Within B3LYP-D4/C-PCM, the first transition state in the aqueous cleavage of the Si-O bond of Si(NH2)2(OH)-OSiH3 (a cluster model of silicon oxynitride) by F⁻ (3 further explicit waters, etchant at 1 mol/L, associative path; at this point: Si-F forms) is found to have a silicon–oxygen separation along the bond to the leaving group of 1.663 Å, a magnitude of the imaginary frequency ν‡ of 132 cm⁻¹, a silicon–fluorine separation along the forming bond of 2.433 Å and a ∠(forming bond, bond to LG) of 177 °.
A Zn atom (bonded to 4 O; 2.66 Å from the defect) at interstitial H (charge +1; as a hydroxyl; nearest metals Ga at 2.4 Å, Ga at 2.6 Å, Zn at 2.7 Å, Zn at 2.9 Å and In at 3.2 Å) in amorphous InGaZnO4 of low density (4.75 g/cm³) was studied in HSE06 on r²SCAN geometries (remark: such values missed their lab check; a learned potential made the glass), where its ⁶⁷Zn quadrupole coupling constant (C_Q) equals 31.8 MHz.
A Zr atom (bonded to 4 Cl, and to Ru of the surface) of intact adsorbed ZrCl4 on bare RuAl(110) surface (surface coverage 1.00 nm⁻²) was studied in r²SCAN ΔSCF on r²SCAN+rVV10 geometries (remark: its lab check passed, but had no case like this; its calibration, in a metal, may not carry over; less sure for a transition metal in a compound), where its zirconium 3d5/2 electron binding energy below the Fermi level after calibration against a single experimental peak equals 180.20 eV.
An In atom (bonded to 6 O; 2.61 Å from the defect) at interstitial H (charge +1; as a hydroxyl; nearest metals Zn at 2.6 Å, In at 2.6 Å, In at 2.8 Å, Zn at 2.8 Å and Ga at 3.0 Å) in amorphous In-Ga-Zn oxide (In:Ga:Zn = 1:1:2) was studied in HSE06 on r²SCAN geometries (remark: such values missed their lab check, which had only other elements; a learned potential made the glass), where its quadrupole coupling constant C_Q of ¹¹⁵In equals 134 MHz.
Within RPBE//r²SCAN+rVV10, the reaction Zn(OCH3)* + F* → Zn vacancy + ZnF(OCH3)(g) at a top Zn atom (originally bonded to 4 F and 1 O) on fluorinated wurtzite ZnO(10-10), with 11.9 F per nm² (1.34 nm² cell) (remark: not checked against measurements; the surface is metastable, as it has a lower form) is found to have an E_des of the etch product of 1.60 eV.
Within DFT (r2SCAN), Ag replacing Zn at the coherent twin interface with (111) twin plane in zinc telluride (space group F-43m) (rotation twin, q = -1) is found to have a QTAIM charge of Ag in the site adjacent to the fault plane of 0.12 e, a nearest-neighbour distance of Ag at the site closest to the fault plane of 2.745 Å, a Bader charge of Ag far from the fault of 0.12 e and a distance between Ag and its closest neighboring atom, far from the fault of 2.74 Å.
Within RPBE, S at the fcc Cu Σ13 (320)[001] symmetric tilt boundary (area per solute atom of 0.69 nm²) (remark: the same calculation in r2SCAN missed its lab check) is found to have a minimum segregation energy over all sites, relative to a substitutional site in bulk Cu (negative if bound) of -0.74 eV.
an isolated system of one neutral barium atom and one neutral hafnium atom (lowest electronic state found, unrestricted calculation) was studied in scalar-relativistic Hartree-Fock (remark: unlike r2SCAN's), where its twice the total spin projection (2S_z) at 0.45 Å equals 2, its twice the total spin projection (2S_z) at 0.6 Å equals 2, its twice the total spin projection (2S_z) at 0.7 Å equals 2 and its twice the total spin projection (2S_z) at 2.6 Å equals 2.
Si–O bond cleavage in Si(OH)3-OSiH3 (a cluster model of SiO2) by NH3 in aqueous solution (microsolvated by 3 extra waters, 1 mol/L etchant, associative route) was studied in ωB97M-V/SMD//B3LYP-D4 (remark: this method missed its lab check), where its reactant complex (RC) electronic energy relative to infinitely separated reactants equals -51.1 kJ mol⁻¹, its electronic energy of the Si–N bond-forming first transition state with respect to the separated reactants equals -19.9 kJ mol⁻¹, its electronic energy of the intermediate adduct with respect to the isolated reactants equals -41.6 kJ mol⁻¹, its Eel(TS2, Si–O cleavage) − Eel(separated reactants) equals 36.6 kJ mol⁻¹ and its electronic energy of the post-reactive complex measured from the reactants at infinite separation equals 10.1 kJ mol⁻¹.
I migration by the interstitial mechanism in Ir (space group Fm-3m) (on the way I takes a site of Ir and pushes that atom out) was studied in RPBE + harmonic transition-state theory on rescaled r²SCAN geometries and vibrations (remark: not checked against measurements; the small cell strains the interstitial, raising its energy; the small cell strains the saddle, raising its energy; most of the impurity would be trapped at vacancies, so a measured diffusivity would be lower), where its common logarithm of the diffusion constant in m² s⁻¹ at 100 °C equals -26.9, its common logarithm of the diffusion constant in m² s⁻¹ at 400 °C equals -17.5, its common logarithm of the diffusion constant in m² s⁻¹ at 800 °C equals -13.1, its effective activation energy of diffusivity, −kB d(ln D)/d(1/T), at 400 °C equals 1.56 eV and its log10 of the diffusion pre-exponential factor D0 (m²/s) at 400 °C equals -5.8.
SiH4 adsorbed on GaAs(100)-(2×2), ending in As dimers with one H each (coverage 0.78 × 10¹⁴ cm⁻², molecular state) was studied in HSE06-D3//r²SCAN+rVV10 (remark: not checked against measurements), where its adsorption energy E_ads (negative = exothermic) equals -0.38 eV.
Within a collision-limit estimate on ωB97M(2)//PBE0-D3(BJ), the gas-phase reaction Ta(NtBu)(OiPr)3 → Ta(NtBu)(OiPr)2 + OiPr (remark: not checked against measurements) is found to have a maximum possible log10 k∞ at 200 °C, k∞ in s⁻¹ of -32.1, a maximum possible log10 k∞ at 300 °C, k∞ in s⁻¹ of -22.7 and a maximum possible log10 k∞ at 400 °C, k∞ in s⁻¹ of -16.1.
In2IrSr (space group Cmcm) (crystal structure from r2SCAN, cell edges a, c, b in order of increasing length) was studied in hybrid DFT (HSE06), where its specific Sharvin conductance, (001) plane equals 0.464 ×10¹⁵ S/m², its specific Sharvin conductance, (100) plane equals 0.518 ×10¹⁵ S/m², its specific Sharvin conductance, (010) plane equals 0.262 ×10¹⁵ S/m², its specific Sharvin conductance, (110) plane equals 0.495 ×10¹⁵ S/m², its specific Sharvin conductance, (101) plane equals 0.507 ×10¹⁵ S/m² and its specific Sharvin conductance, (011) plane equals 0.425 ×10¹⁵ S/m².
A Zn atom (bonded to 4 O at 1.96 to 2.00 Å) (the 3rd highest in coupling of 3 such) in In-Zn-O in the amorphous phase (In:Zn at. ratio 1:2) (undefected host, quenched structure no. 1) was studied in r²SCAN with semicore states (remark: such values missed their lab check; a learned potential made the glass), where its ⁶⁷Zn quadrupole coupling constant (C_Q) equals 7.8 MHz.
the reaction Ru(chd)* + O* → Ru* + cyclo[CH(O)CH2CH2CHCHCH]* on Ru(0001) (chd: 1,3-cyclohexadiene) was studied in rev-vdW-DF2 (remark: this method puts whole depositions too far uphill), where its reaction energy with each species adsorbed separately equals 0.70 eV.
Within ωB97M-V//ωB97X-D3(BJ), the gas-phase dissociation SrMe → Sr + CH3 (remark: not checked against measurements) is found to have a bond dissociation energy at 0 K of 1.34 eV.
As substituting for Si at the Σ7 (321)[-111] symmetric tilt grain boundary in diamond-cubic Si (q = 0, 1 solute atom per 1.66 nm²) was studied in DD-PBE0 (remark: not checked against measurements), where its minimum segregation energy over all sites, relative to a substitutional site in bulk Si (negative if bound) equals -0.44 eV.
Within RPBE, strontium digallide (space group P6/mmm) is found to have a cell length a of 4.420 Å and a c lattice constant of 4.864 Å. As measured, SrGa2 (P6/mmm) has a = 4.344, c = 4.732 Å (AlB2 type).
Within transition-state theory with Eckart tunneling on CCSD(T)//ωB97X-D3(BJ), the oxidative addition Rh(CH2CHCH2)(CO)(g) + NH3(g) → RhH(CH2CHCH2)(NH2)(CO)(g) (remark: the same calculation in ωB97M-V missed its lab check on rates; may be far slower at low pressure; the pair may be trapped as a complex; its basis overbinds saddles with such heavy atoms, so the barrier is probably too low) is found to have a log10 of the high-pressure-limit rate constant (cm³ molecule⁻¹ s⁻¹) at 100 °C of -16.8, a log10 of the high-pressure-limit rate constant (cm³ molecule⁻¹ s⁻¹) at 200 °C of -16.1, a log10 of the high-pressure-limit rate constant (cm³ molecule⁻¹ s⁻¹) at 300 °C of -15.7 and a log10 of the high-pressure-limit rate constant (cm³ molecule⁻¹ s⁻¹) at 400 °C of -15.3.
Within hybrid DFT (HSE06), the Ni_Al defect in wurtzite aluminum nitride (space group P63mc) (ground-state structure at each charge state q) (remark: not checked against measurements) is found to have an acceptor ionization energy (−/0) of 2.23 eV, a d(ET − EV)/dp, 0/-1 level of 16 meV/GPa and a ∂(E_CBM − ε(0/-1))/∂P of 28 meV/GPa.
(dimethylamino)trimethylsilane adsorbed on hydroxylated m-ZrO2(-111) with 4.5 × 10¹⁴ bridging OH/cm² (in-plane cell area 1.33 nm²) was studied in transition-state theory on optB88-vdW//r²SCAN+rVV10 (remark: not checked against measurements; includes a rearrangement of the surface), where its Arrhenius activation energy Ea,des for desorption of the intact molecule, T = 250 °C equals 1.03 eV, its lg(k_des/s⁻¹), molecular desorption, T = 150 °C equals 6.7, its lg(k_des/s⁻¹), molecular desorption, T = 250 °C equals 9.1, its lg(k_des/s⁻¹), molecular desorption, T = 350 °C equals 10.7 and its lg(k_des/s⁻¹), molecular desorption, T = 450 °C equals 11.8.
Within ωB97M-V//ωB97X-D3(BJ), the dissociative attachment process e + ReO2F2 → O⁻ + ReOF2 in the gas phase (remark: not checked against measurements) is found to have a thermochemical threshold at 0 K of 3.98 eV.
gaseous GaMe(OH)2 (name: dihydroxo(methyl)gallium) was studied in ωB97M-V//ωB97X-D3(BJ), where its ΔE for cation relaxation from the neutral equilibrium structure equals -0.92 eV.
one Co atom on a free-standing GaSe monolayer missing one Se atom from its upper face was studied in HSE06+rVV10 on r²SCAN+rVV10 geometries (remark: not checked against measurements; a trap on the path costs more to leave; from below, a trap on the path costs more to leave; leaving the opening costs more), where its Ea for penetration of the sheet from above, from the landing site equals 1.22 eV and its Ea for penetration of the sheet from below, from the landing site equals 0.00 eV.
the aqueous Si–Ge oxidation reaction between H2O2 and the Si(GeH3)(OH)2–GeH3 molecular cluster model of SiGe (stepwise oxidation mechanism, 3 additional explicit waters, etchant concentration 1 mol/L) was studied in DLPNO-CCSD(T)/CBS//B3LYP-D4 plus ωB97M-V/SMD solvation (remark: this method missed its lab check; ωB97M-V's barriers for Ge and SiGe are far above those from measured etch rates), where its ΔG‡(25 °C, largest rise from reactants or any earlier minimum) equals 97.4 kJ mol⁻¹ and its log₁₀(k_TST/s⁻¹) per bond (25 °C, [etchant] = 1 M) equals -4.3.
Within ωB97M-V//ωB97X-D3(BJ), gaseous FeO2 (name: iron dioxide) (remark: a ground state's spin is unsure) is found to have a change in anion energy upon geometry optimization from the neutral structure of -0.30 eV.
Within r²SCAN on r²SCAN+rVV10 geometries, a surface Mo atom (bonded to H and 10 Mo, and to 2 C and Ru of the adsorbate; 0.1 Å above the adsorbate-free surface's top heavy atom) beside intact adsorbed (benzene)(1,3-cyclohexadiene)ruthenium on bare Mo(110) (coverage 0.89 per nm²) (remark: partly dissociated, with a bond stretched by over 18%) is found to have a ground-state Bader charge of Mo of 0.32 e and a net Bader charge of the core-ionized molybdenum atom, core-hole charge included of -0.13 e.
the gas-phase dissociation Sn(NEtMe)⁺ → Sn + NEtMe⁺ (rearranged) was studied in ωB97M-V//ωB97X-D3(BJ) (remark: not checked against measurements; an atom's spin-orbit lowering may be too small), where its ΔE_diss(0 K) equals 1.52 eV.
The Si_i defect in tungsten mononitride (space group Pm-3m) was studied in DFT (r2SCAN) (remark: not checked against measurements), where its heat of solution of Si from bulk silicon equals -0.62 eV.
Within DFT-PBEsol, P at the Rh Σ11 (113) symmetric tilt GB with [1-10] tilt axis (fcc) (area per solute atom of 0.84 nm²) (remark: only its sign in r2SCAN was checked against measurements) is found to have a change in ideal work of separation per segregant atom, Rice-Wang thermodynamic model, segregant at its most favourable site on either fracture surface (negative if embrittling) of -1.84 eV.
Within ωB97X-D3(BJ), gaseous NbHCpCl(CO)3 is found to have a permanent electric dipole moment (μ) of 5.11 D.
the gas-phase dissociative ionization e⁻ + Se(OH)(OMe) → Se(OH) + OCH3⁺ (rearranged) + 2 e⁻ was studied in PBE0-D3(BJ)//ωB97X-D3(BJ) (remark: not checked against measurements), where its thermochemical threshold at 0 K equals 9.65 eV.